Calculated properties

According to DFT (LDA), a neutral Ti vacancy in TiSi (Cmmm) (32-atom cell, Si-rich) (remark: doubtful: it includes the strain energy of another functional's geometry) has a defect formation enthalpy ΔHf of 0.95 eV.
At the DFT-PBEsol level, ScAlO3 (R3c) shows a calculated electronic band gap of 4.70 eV.
At the DFT-PBE level, a freestanding sheet of SnSO4 (stannous sulfate) shows a CBM depth below vacuum of 3.26 eV.
According to PBE+D3(BJ), trigonal Ga12 S5 Se6 Te1 (No. 157) has a calculated electronic band gap of 1.02 eV.